the aqueous cleavage of the Si-Cl bond of SiCl(OH)2-Cl by water (helped by HF), 3 further explicit waters, etchant at 1 mol/L, associative path | B3LYP-D4/C-PCM (remark: this method missed its lab check) | ΔG at 25 °C from the lower to the upper of the two points defining the ωB97M-V barrier 53.1 kJ/mol